Computed values

[HSEsol] Ti₃VPdSi₃ (#6), neutral vanadium-on-Pd antisite defect, 32-atom host supercell: density of states N(E) averaged over approximately E_F ± 0.4 eV = 0.489 states/eV per atom
[rev-vdW-DF2] Mg4IrPtAl2 (P-6m2), (11-20) surface, 10.8 Å film (remark: doubtful: it includes the strain energy of another functional's geometry): E_surf = 1.40 J/m^2
[GGA-PBEsol] LiLa₂TaO₆ (#148), (112̄0)-oriented surface, 11.3-Å-thick slab (remark: doubtful: the cells may differ in a second way, such as a distortion that only some of them made, so their differences needn't come from the stated change): E_vac − E_CBM = 2.71 eV
[GGA-PBEsol] Au3TaSe2S2 (Cmm2): average electron effective mass = 0.19 m0
[rigid-ion Morse (force field)] Ba₂SrTi₂O₇ (#65): isotropic aggregate V_S = 3.180 km/s, elastic Debye temperature θ_D = 440.0 K
[DD-PBE0] Ga₂AlAs₃ (#146), Ge atom occupying an Al lattice site (Ge_Al) (site 1 of 2), 1 in every 8 substituted: calculated largest gap near E_F = 0.849 eV, highest spin moment of any atom = 0.079 μ_B
[LDA] Ti₃GaC (#65), neutral interstitial Ti (Tiᵢ), 30-atom supercell, referenced to the pure elements (remark: doubtful: it includes the strain energy of another functional's geometry): energy of formation = 1.30 eV
[LDA] zinc-blende GaN (#216), W atom occupying a Ga lattice site (W_Ga), 1 in every 16 substituted (remark: doubtful: the moment doesn't fit the electron count, so bands are partly filled on this k-mesh): total spin magnetic moment of the cell = 1.722 μ_B, highest spin moment of any atom = 1.121 μ_B
[r2SCAN+D3(BJ)] TaS₂ (#166), F atom occupying a S lattice site (F_S) (site 1 of 2), 1 in every 16 substituted: lattice parameter along the a axis = 3.356 Å, cell parameter along the c axis = 35.91 Å, mean dopant–neighbour distance over the 3 closest atoms = 2.336 Å, lattice volume change on a per-atom basis = -0.410 %
[PBEsol+SOC] 2H-MoSe2 (P63/mmc), Rh substituting for Mo, 1 in 8 (remark: doubtful: the moment doesn't fit the electron count, so bands are partly filled on this k-mesh): total spin magnetic moment of the cell = 1.516 μ_B, highest spin moment of any atom = 0.459 μ_B, largest magnitude of the atomic orbital moment μ_L = 0.035 μ_B
[LDA] FeCoPt (I4mm): density of states N(E) averaged over approximately E_F ± 0.2 eV = 1.406 states/eV per atom, mean Fermi speed = 2.634 10⁵ m/s, spin polarisation of the electronic states near the Fermi level = -34.62 %, highest spin moment of any atom = 2.565 μ_B
[HSE] Ti₂Pd₂Sn (#166): density of states N(E) averaged over approximately E_F ± 0.2 eV = 0.358 states/eV per atom, spin polarisation of the electronic states near the Fermi level = 53.10 %, highest spin moment of any atom = 0.988 μ_B
[MACE-MPA-0 (machine-learned potential)] V₈W (#139), Cr atom occupying a vanadium lattice site (Cr_V) (14-fold site), 1 in every 24 substituted: energy of substitution = -0.09 eV
[r2SCAN+rVV10] ordered Zr₀.₂₅Ti₀.₇₅Se₂ (#166): density of states N(E) averaged over approximately E_F ± 0.4 eV = 0.227 states/eV per atom
[TM] Na₂PbMnCl₆ (#146): highest spin moment of any atom = 4.472 μ_B
[r²SCAN] Mn₇Fe (#225), neutral Fe-on-Mn antisite defect (Fe_Mn) (next to 12 Mn), 32-atom host supercell: density of states N(E) averaged over approximately E_F ± 0.4 eV = 0.746 states/eV per atom, spin polarisation of the electronic states near the Fermi level = -55.86 %, highest spin moment of any atom = 3.818 μ_B
[GGA-PBEsol] ordered Sr₄As₀.₅P₂.₅ (#82), neutral interstitial H (Hᵢ), 28-atom supercell, referenced to the pure elements: energy of formation = -0.62 eV
[HSE] Co2Pt (I4/mmm), (110) surface, 7.4 Å film: magnetization M = 1.54 μB/atom
[r²SCAN] ZrTaN₃ (#62), (100)-oriented surface, 8.6-Å-thick slab: E_surf = 1.17 J/m^2
[r²SCAN] Fe₅Ir (#123), (101)-oriented surface, 8.0-Å-thick slab: magnetization M = 2.61 μB/atom
[PET-MAD-S 1.6 (machine-learned potential)] LaPdGeN (#129), (100)-oriented surface, 5.9-Å-thick slab: E_surf = 1.22 J/m^2
[GGA-PBEsol] Co₄Al₅Si (#12), (010)-oriented surface, 4.0-Å-thick slab: work function = 4.62 eV
[LDA] PbI₂ (#156) (remark: doubtful: it includes the strain energy of another functional's geometry): formation enthalpy = -0.93 eV atom⁻¹; vs expt.: PbI2 (P-3m1): formation enthalpy -41.9 kcal/mol (298 K)
[GGA-PBEsol] CuMoO₄-III, (010)-oriented surface, 9.7-Å-thick slab (remark: not the ground state; doubtful: two programs disagree under PBEsol): magnetization M = 0.17 μB/atom